AlVSe2S2 in Pm, monoclinic, two-dimensional (2D) nanosheet, 2 ML
functional: PBE+D3(BJ)
energy of cleavage: 0.47 J m-2

stishovite (SiO2), (100)-oriented surface, film thickness 6.4 Å
functional: GGA-PBE
specific surface energy: 0.98 J m-2
experiment: SiO2 (amorphous): mean surface energy 0.26 J/m² (siloxane (Si-O-Si) surface)